According to rVV10, Bi2 Ge1 S8 Sb2 Sn1 (No. 160) (remark: doubtful: the cell and its end members may not have kept one structure) has an energy of mixing from SnBiSbS4 and GeBiSbS4 in the R3m structure of 1.265 meV/atom.